Simulation summary

With r2SCAN ΔSCF, we obtain for an O atom (of a hydroxyl; neighbours In at 2.19 Å (which has 6 O), In at 2.20 Å (6 O), In at 2.32 Å (5 O); H at 1.005 Å; 1.01 Å from the defect) at interstitial H (charge +1; as a hydroxyl; nearest metals Ga at 2.6 Å, Zn at 2.6 Å, In at 2.7 Å, In at 2.7 Å and In at 2.7 Å) in In-Ga-Zn oxide (amorphous, 2:3:1 metal atomic ratio) (remark: a learned potential made the glass; the structure isn't a minimum in HSE06; includes a lasting rearrangement of the glass; without the cell's charged background, about 0.2 eV higher per unit of positive charge) an O 1s core-level shift (CLS) from the mean O binding energy in the pristine film of 0.89 eV. Calculations on an O atom (in CH3O3S; bonded to S, and to Ga of the surface) of the adsorbed product of the step OH* + MeSO3H → O3SMe* + H2O on hydroxyl-covered β-Ga2O3(010) slab with 5.8 terminal and 5.8 bridging OH per nm² of surface (0.73 nm⁻² coverage) with HSE06 ΔSCF on r2SCAN+rVV10 geometries (remark: not checked against measurements; the product may have lower forms) yield a core-level shift (CLS) of O 1s with respect to O bound to S in the free methanesulfonic acid molecule of -1.10 eV. Calculations on an O atom (neighbours Ga at 1.81 Å (which has 4 O), Ga at 1.87 Å (4 O), In at 2.17 Å (4 O); 2.36 Å from the defect) at interstitial H (charge -1; as H on metal; nearest metals Ga at 1.8 Å, In at 2.0 Å, In at 2.7 Å, Ga at 3.2 Å and In at 3.4 Å) in amorphous In-Ga mixed oxide with a molar In-to-Ga ratio of 1:2 with r2SCAN ΔSCF (remark: not checked against measurements; a learned potential made the glass; usually not the lowest form at this charge; without the cell's charged background, about 0.2 eV higher per unit of positive charge) yield an O 1s core-level shift (CLS) from the mean O binding energy in the pristine film of 0.16 eV. With HSE06 ΔSCF, we obtain for an O atom (bonded to 4 Ga at 1.91 to 2.08 Å; 0.2 Å from the defect's centre; 1.4 Å into the GaN from the interface at the Ga face (0001) of GaN) at an N vacancy (charge +3; 1.3 Å into the GaN from the interface at the Ga face (0001) of GaN) in a stack of SiO2 on the polar faces of GaN (remark: atoms' shifts narrowly missed their lab check; one small model of the interface; includes a wider rearrangement of the stack; atoms move off their sites; not converged with the cell's size) an O 1s chemical shift relative to the same atom in the absence of the defect of 2.89 eV. Calculations on an O atom (bonded to 2 Si at 1.64 to 1.65 Å with an angle of 157°; 2.6 Å from the defect's centre; 2.2 Å into the amorphous SiO2 from the interface) at an O vacancy (charge 0; 3.0 Å into the amorphous SiO2 from the interface) in a stack of SiO2 on Si0.5Ge0.5(001) pseudomorphic to Si with r2SCAN ΔSCF on HSE06 geometries (remark: atoms' shifts narrowly missed their lab check; one small model of the interface; the alloy is an ordered stand-in) yield an O 1s chemical shift relative to the same atom in the absence of the defect of -0.29 eV. With HSE06 ΔSCF on r2SCAN geometries, we obtain for an O atom (of a hydroxyl; neighbours In at 2.15 Å (which has 5 O), In at 2.34 Å (6 O), In at 2.52 Å (5 O); H at 0.978 Å; 0.98 Å from the defect) at interstitial H (charge +1; as a hydroxyl; nearest metals In at 2.6 Å, In at 2.7 Å, In at 2.8 Å, In at 2.9 Å and Ga at 3.1 Å) in In-Ga-Zn oxide (amorphous, 4:2:3 metal atomic ratio) (remark: a learned potential made the glass; without the cell's charged background, about 0.2 eV higher per unit of positive charge) an O 1s core-level shift (CLS) from the mean O binding energy in the pristine film of 1.84 eV. Calculations on an O atom (in C9H21O3Ti; bonded to C and Ti) of the adsorbed product of the step O-H* + Ti(OiPr)4 → O-Ti(OiPr)3* + iPrOH on OH-terminated m-HfO2(-111) (terminal OH: 2.3 nm⁻², bridging OH: 2.3 nm⁻²) (0.76 nm⁻² coverage) with HSE06 ΔSCF on r2SCAN+rVV10 geometries (remark: not checked against measurements; the product may have lower forms) yield a core-level O 1s binding-energy shift relative to O bonded to C and Ti in gaseous Ti(OiPr)4 of -0.07 eV. With HSE06 ΔSCF on r2SCAN geometries, we obtain for a missing oxygen atom neighboring lanthanum incorporated on the zirconium sublattice in HfO4Zr (Pc) (polar orthorhombic phase, Hf and Zr in alternate (001) planes, charge -1, on the O site with 2 Zr at 2.04 to 2.16 Å and 1 Hf at 2.13 Å, atom: O with 2 Hf at 2.09 to 2.21 Å, 1 Zr at 2.17 Å and 1 La at 2.48 Å, 2.5 Å from the defect) (remark: such values missed their lab check) an O 1s core-level shift relative to the same site in the perfect crystal of -0.54 eV and a ΔEB(O 1s) relative to the perfect-crystal O site average of -0.31 eV.